Calculated properties

elementary step MoO(acac)* → O* + Mo(acac)* over Mo(321), acac: acetylacetonate by r2SCAN+rVV10//rev-vdW-DF2 (remark: this method puts whole depositions too far uphill) → ΔE_rxn (species adsorbed separately) 0.40 eV
a-SiO₂ (4.1 OH/nm²), reaction O-[C5H15N2Si]* + Hf(NMe2)4 → O-Hf(NMe2)3* + [C5H15N2Si]NMe2 (Hf(NMe2)4 = tetrakis(dimethylamido)hafnium) at a full inhibitor layer of tris(dimethylamino)(methyl)silane (bound by SiMe(NMe2)3 + H* → SiC5H15N2* + C2H7N; 1.4 per nm²), 1.45 nm² cell, gas at 10 Pa by transition-state theory on rev-vdW-DF2//r2SCAN+rVV10 (remark: not checked against measurements; from a constrained structure, not a true saddle; one patch of a glass that a learned potential made; the separated products may be too high; the slab has a lower form; the true top may be higher; with estimated vibrations) → lg(r_net / s⁻¹) per site, competing pathways excluded, T = 150 °C -17.4, lg(r_net / s⁻¹) per site, competing pathways excluded, T = 250 °C -15.2, lg(r_net / s⁻¹) per site, competing pathways excluded, T = 350 °C -13.7
cyclo[C(O)CCHCHCHCHCHCH]* + O* → cyclo[C(O)CCCHCHCHCHCH]* + OH* on Cu(111) by r2SCAN+rVV10//rev-vdW-DF2 (remark: not checked against measurements) → ΔE_rxn (species adsorbed separately) 0.10 eV
m-HfO₂(1̄11) fluorinated to 18.3 F per nm², ligand transfer F* + SiCl4 → Cl* + SiFCl3, which hands Cl to a top Hf atom (originally bonded to 5 F and 3 O; already with 2 Cl in place of as many F; already 2.8 Å from its original site), 1.31 nm² cell by r2SCAN+rVV10 (remark: not checked against measurements; other bonds change too; the starting surface has a lower form; the surface is metastable, as it has a lower form) → reaction energy from the separated reactants to the separated products -0.09 eV, E_des(product) 0.88 eV
two-atom system of uncharged He and Sn in free space, lowest electronic state found, spin-unrestricted by scalar-relativistic r2SCAN → net number of unpaired electrons at 0.1 Å 2, net number of unpaired electrons at 0.125 Å 2, net number of unpaired electrons at 0.15 Å 2, net number of unpaired electrons at 0.2 Å 2, net number of unpaired electrons at 0.25 Å 2, net number of unpaired electrons at 0.3 Å 2
the aqueous cleavage of the Ge-Sn bond of GeH3-SnH3 (a cluster model of GeSn) by water, 3 further explicit waters, in pure water, direct path with no adduct by ωB97M-V/SMD//B3LYP-D4 (remark: this method missed its lab check; no saddle was found, so a constrained structure stands in for it; a structure keeps a stray imaginary mode) → relative Gibbs free energy of TS1 (Ge-O bond making, Ge-Sn bond breaking, 25 °C, separated reactants = 0) 137.5 kJ mol⁻¹
gas-phase reaction Li(MeCp) → Li + MeCp by r2SCAN-D4//PBE0-D3(BJ) (remark: not checked against measurements) → bond dissociation enthalpy at 298 K 323.6 kJ mol⁻¹
PtAl (P213), free-standing 0.73 nm thick (100) film, 6 atomic layers, both faces Al/Pt-terminated and cut 0.92 Å above the next Al/Pt layer, 300 K, current along the less conductive in-plane <100> axis by PBEsol on rescaled r2SCAN geometries (remark: not checked against measurements) → ballistic conductance per unit width 4.52 G₀/nm, area-specific ballistic conductance G_bal/A 0.479 ×10¹⁵ S/m², (G_bal/A)/(G_bal/A)_bulk 2.30, conductivity ratio σ/σ_bulk assuming equal, constant relaxation times 1.96
low-density amorphous structure of InGaZnO₄ at 4.75 grams per cubic centimetre, O atom (of a hydroxyl; neighbours In at 2.23 Å (which has 5 O), In at 2.26 Å (5 O), Zn at 2.37 Å (4 O); H at 0.966 Å; 0.97 Å from the defect) at interstitial H (charge +1; as a hydroxyl; nearest metals In at 2.7 Å, In at 2.8 Å, Zn at 2.9 Å, In at 3.2 Å and In at 3.6 Å) by LAK with a full core hole on r2SCAN geometries (remark: such values missed their lab check; a learned potential made the glass; includes a lasting rearrangement of the glass) → O K-edge XANES onset shift (same atom, with defect minus without) 1.92 eV, O K-edge XAS spectral centroid relative to that of the same atom in the absence of the defect 0.77 eV
180° domain wall on (101̄0) in wurtzite-type GaN containing a N vacancy, the zigzag inversion boundary IDB*, charge +1, one defect per 99 Å² of wall, wall moving held flat by r2SCAN+rVV10 (remark: not checked against measurements; uncorrected for its images' field, which can attract the wall) → energy barrier for the domain wall to step through the defect in the easier direction 2.940 eV, activation energy for the domain wall to step through the defect (harder direction) 3.149 eV, largest overall uphill energy for the domain wall to get past the defect, easier of the two directions 3.704 eV, largest overall uphill energy for the domain wall to get past the defect, harder of the two directions 3.713 eV
face-centered cubic Rh, Ni_Rh defect by DFT-PBEsol (remark: this method missed its lab check) → V_rel -2.5 Å³, formation energy sensitivity to equibiaxial tensile strain in the (111) plane, ∂E_form/∂ε 69 meV/%, strain derivative of the defect formation energy under uniaxial tension along [100] 18 meV/%
Ag on Rh(111) in pseudomorphic registry by DFT-PBEsol (remark: the same calculation in r2SCAN+rVV10 missed its lab check on wetting) → ΔE per atom for adding monolayer 1 from unstrained bulk metal (< 0 for wetting) -0.21 eV, layer 2 addition energy per atom, relative to the equilibrium bulk metal 0.09 eV, layer 3 addition energy per atom, relative to the equilibrium bulk metal 0.13 eV, surface energy change Δγ at 1 ML, with the film metal referenced to its bulk -0.54 J/m², per-atom atomization energy of the first adsorbed monolayer, to free atoms and the bare substrate 3.30 eV, burial energy per atom of the first monolayer, below the substrate's top layer 0.78 eV
Si₃₂P₄O₇₄ model of phosphosilicate glass with one phosphorus atom per eight silicon atoms, one CH4 molecule, at one cell's bottleneck, centred 2.82 Å from the nearest atom of the undisturbed glass, closest contact H to O 2.44 Å by r2SCAN+rVV10 (remark: the glass is a bond-switching model; bonds of the glass change; the gas only turns or shifts at the saddle; counted from a lower form of the glass; one of the path's saddles is unconfirmed, so the barrier may be too low) → jump distance 0.1 angstrom, maximum net displacement of a glass atom in the jump over the barrier 2.4 angstrom, single-hop migration barrier from the shallower site (coarser settings) 0.81 eV, energy barrier for that single jump from its lower-energy side at coarser settings 1.06 eV
a-In–Ga–Zn–O with cation ratio In:Ga:Zn = 1:3:2, O atom (bonded to 2 Ga and 1 Zn at 1.84 to 2.00 Å), defect-free, quenched sample 4 by HSE06 on r2SCAN geometries (remark: such values missed their lab check; a learned potential made the glass) → NQCC C_Q for ¹⁷O 6.05 MHz
the Al vacancy on Al/Y-terminated D019 Al3Y(10-10), ideal cut, lowest-energy termination by DFT-r2SCAN (remark: this method missed its lab check on pure metals' adatoms) → energy barrier to migration parallel to [001] 0.92 eV, E_f + E_m, diffusion ∥ [001], stoichiometric, 300 °C 2.17 eV
PdHfGe (P2₁/m), r2SCAN structure, axes b < a < c by DFT-PBEsol → resistivity-mean free path product ρλ in the constant-λ approximation (from the orientationally averaged conductivity) 49.3 ×10⁻¹⁶ Ω m²
HCHO adsorbed on bare C54-TiSi2(001), coverage 0.64 per nm², intact by rev-vdW-DF2 (remark: not checked against measurements; the thin slab distorts; the surface is metastable, as it has a lower form) → binding energy to the surface (negative if bound) -2.36 eV
ZrSiTe (P4/nmm), r2SCAN structure by LAK (remark: without dispersion, so weakly bound layers or chains may lie too far apart) → areal ballistic conductance for transport normal to the (001) plane 0.0729 ×10¹⁵ S/m², areal ballistic conductance for transport normal to the (100) plane 0.325 ×10¹⁵ S/m², areal ballistic conductance for transport normal to the (110) plane 0.305 ×10¹⁵ S/m², areal ballistic conductance for transport normal to the (101) plane 0.308 ×10¹⁵ S/m², areal ballistic conductance for transport normal to the (111) plane 0.296 ×10¹⁵ S/m²
reaction intermediate (WOCl₄ + BH₃ → WH(BH₂O)Cl₄, addition, gas phase), singlet, with both the old and the new bonds by r2SCAN-D4//ωB97X-D3(BJ) (remark: not checked against measurements) → ΔH(298 K) relative to separated reactants -66.6 kJ mol⁻¹
electron-induced dipolar dissociation of gaseous CoHCl₂ into H⁻ and CoCl₂⁺ by PBE0-D3(BJ)//ωB97X-D3(BJ) (remark: not checked against measurements) → thermochemical threshold at 0 K 10.95 eV
cyclo[CCCHCHCH]* → cyclo[CCCCHCH]* + H* on the Al-terminated (100) surface of RuAl by harmonic transition-state theory on RPBE//rev-vdW-DF2 → log10 of the forward rate coefficient in s⁻¹ at 200 °C -8.4, log10 of the forward rate coefficient in s⁻¹ at 300 °C -4.6, log10 of the forward rate coefficient in s⁻¹ at 400 °C -1.8, base-10 logarithm of the per-site reverse rate constant in s⁻¹ at 300 °C and unit coverages 5.8
rhombohedral GeTe, Bi_Te defect by HSE06 + a hydrogenic model with r2SCAN's band mass (remark: spin-orbit coupling matters here, and is left out; this method missed its lab check) → acceptor ionization energy (0/−1) 0.00 eV, trap depth E_c − E_t (0/−1) 0.73 eV
hydroxylated α-Al₂O₃(0001) with 15.3 bridging OH/nm², reaction O-H* + SiMe3(NC4H8) → O-SiMe3* + pyrrolidine (first ligand exchange), 1.37 nm² cell by HSE06-D3(BJ)//r2SCAN+rVV10 (remark: not checked against measurements) → adsorption energy before reaction, E(adsorbed) − E(separated) -0.98 eV, reaction energy from separated reactants to separated products -0.58 eV, product-complex energy relative to the separated reactants (products adsorbed, not yet desorbed) -1.08 eV, energy required to desorb the gaseous product 0.50 eV
Pca2_1 ZrO₂:Nb with 12.5% Nb and 3.12% charge-compensating vacancies, both on the cation sublattice, stress-free, one quasi-random Zr27Nb4O64 cell by r2SCAN+rVV10 → cell volume normalized per cation site 33.58 Å³, average anion off-centering along the polar direction, relative to the fluorite sites 0.296 angstrom
gaseous CBrI3, name: bromotriiodomethane by ωB97M-V//ωB97X-D3(BJ) → VIE 9.15 eV
IrLaSi₃ (I4mm), r2SCAN structure by PBEsol + Boltzmann transport with a constant mean free path (remark: the same calculation in r2SCAN missed its lab check) → ordinary low-field Hall coefficient R_H for B ∥ a at 295 K (negative for electrons) 0.446 ×10⁻¹⁰ m³/C, ordinary Hall coefficient R_0 in the low-field limit (T = 295 K, H ∥ c, negative for electrons) 3.15 ×10⁻¹⁰ m³/C, ordinary Hall coefficient R_0 in the weak-field limit at 295 K, averaged over directions (negative for electron-like carriers) 1.35 ×10⁻¹⁰ m³/C
gas-phase reaction Ni(CO)3(OH2) → Ni(CO)2(OH2) + CO by a collision-limit estimate on CCSD(T)//PBE0-D3(BJ) (remark: not checked against measurements) → maximum possible log10 k∞ at 200 °C, k∞ in s⁻¹ 5.0, maximum possible log10 k∞ at 300 °C, k∞ in s⁻¹ 7.2, maximum possible log10 k∞ at 400 °C, k∞ in s⁻¹ 8.8
gaseous SiF2(NHMe), name: difluoro(methylamido)silicon by ωB97M-V//ωB97X-D3(BJ) (remark: not checked against measurements) → VIE 8.45 eV, adiabatic ionisation potential (AIP) 7.18 eV, E(neutral) − E(anion) with both at the neutral equilibrium geometry 0.95 eV, AEA 1.83 eV, vertical detachment energy (VDE) of the anion 2.61 eV
gaseous Ru(PhEt)(C4H6), name: (butadiene)(ethylbenzene)ruthenium by B2GP-PLYP-D3(BJ)//ωB97X-D3(BJ) (remark: not checked against measurements; the ion is at best metastable) → AEA -0.72 eV, vertical detachment energy (VDE) of the anion 0.08 eV
polar Pca2₁ phase of HfO₂ with 6.25 cat.% Gd and compensating vacancies on 1.56% of O sites, (001) film at +3% biaxial strain, one quasi-random Hf30Gd2O63 cell by DFT (LDA) (remark: not checked against measurements) → a lattice parameter 5.355 angstrom, lattice constant b 5.145 angstrom, lattice constant c 4.936 angstrom
gas-phase protolysis Ir(MeCp)(cod) + CH3OH → Ir(CH3O)(cod) + MeCpH, MeCpH: 1-methylcyclopentadiene, cod: 1,5-cyclooctadiene by PW6B95-D3(BJ)//ωB97X-D3(BJ) (remark: the same calculation in ωB97M-V missed its lab check on transition metals' reaction enthalpies) → enthalpy change from reactants to products at 298 K 186.7 kJ mol⁻¹
polar orthorhombic (Pca21) HfO₂ with Ce on 6.25% of the cation sites, clamped to the polar phase's (001) plane at -1% biaxial strain, in its own lowest orientation, one quasi-random Hf30Ce2O64 cell by DFT-r2SCAN (remark: not checked against measurements) → pseudocubic short-axis length 5.007 angstrom, intermediate pseudo-cubic cell parameter 5.121 angstrom, maximum pseudocubic lattice parameter 5.216 angstrom